DFT-LDA gives Hg2MgS3 (010) [Imm2] (thickness t = 12.3 Å) a surface energy γ of 0.38 J/m2.
HSE gives selenium-site phosphorus (PSe) (site 3 of 3) in Zn2CdSe3 [Cc] (1 in every 18 substituted) a theoretical largest energy gap near the Fermi level of 1.815 eV and a theoretical energy separation between the highest filled and lowest empty states of 0.000 eV.
GGA-PBEsol predicts that HgZn3Se3Te [Pm] has a bulk elastic modulus of 56 GPa.
HSE gives oxygen-site selenium (SeO) in anticotunnite lithium oxide (1 in every 16 substituted) an a of 5.149 angstrom, a cell parameter along the b axis of 3.181 angstrom, a c of 5.959 angstrom, an average of the 7 shortest interatomic distances from the doping site of 2.341 angstrom and a lattice volume change on a per-atom basis of 7.874 %.
DFT-LDA predicts that neutral interstitial germanium (Ge_i) in ordered Sn0.5Ge0.5Se2 [Pc] (36 atoms/cell) has a theoretical largest energy gap near the Fermi level of 0.989 eV and a theoretical energy separation between the highest filled and lowest empty states of 0.989 eV.
r²SCAN+D3(BJ) gives a neutral missing palladium atom (VPd) in PdIrSi [F-43m] (48 atoms/cell) a density of states within about 0.4 eV of the Fermi energy of 0.379 states/eV per atom.
MS-PBEl predicts that sulfur-site antimony (SbS) (next to 3 Mo) in MoTaSSe3 [P3m1] (1 in every 6 substituted) has a density of states within about 0.4 eV of the Fermi energy of 0.480 states/eV per atom.
HSE gives Pd2Pt8Rh (001) [C2/m] (thickness t = 17.8 Å) a theoretical VBM–CBM gap of 0.00 eV.
GGA-PBEsol predicts that a neutral missing arsenic atom (VAs) in Rh5TiAs [P4/mmm] (28 atoms/cell) has a density of states within about 0.4 eV of the Fermi energy of 0.941 states/eV per atom.
r²SCAN+D3(BJ)-ATM gives a neutral interstitial oxygen atom (O_i) in Bi3GaHf2 [P-4m2] (24-site supercell, all Δμ = 0 relative to the elemental phases) a defect formation energy of -3.18 eV.
MEAM (force field) gives Mn5Cr [Amm2] a GH of 35.70 GPa, an E_VRH of 98.86 GPa, a max. Γ phonon freq. (computed cell) of 231.2 cm⁻¹, an isotropic Poisson ratio (VRH) of 0.385, a polycrystalline longitudinal sound velocity of 5.113 km/s and a S-wave velocity of the polycrystalline material of 2.215 km/s.
EAM (force field) predicts that Al3Cu3Ni [R3m] (remark: doubtful: it relaxed to a cell whose proportions differ from the given one's by over 8%; without LO-TO splitting) has a highest optical phonon frequency at Γ of 281 cm⁻¹.
DFT-LDA predicts that Lu substituting for Sc in rock-salt ScSe [Fm-3m] (1 in 16) has a density of states within about 0.4 eV of the Fermi energy of 0.656 states/eV per atom.
GGA-PBEsol predicts that NiFeCu2Zr8 [P422] has a density of states within about 0.4 eV of the Fermi energy of 1.214 states/eV per atom and a mixing enthalpy with respect to I422 Zr4CuNi and I422 Zr4CuFe of -0.499 meV per atom.
HSE predicts that the (100) surface of La2Sc2Bi2P [I4/mmm] (4.8 Å film) has a work function φ of 2.92 eV.
r²SCAN+rVV10 gives aluminum-site tin (SnAl) (6-fold site) in Al2CaSiO6 [Cc] (1 in every 8 substituted) (remark: doubtful: it includes the strain energy of another functional's geometry) a substitution energy of 6.04 eV.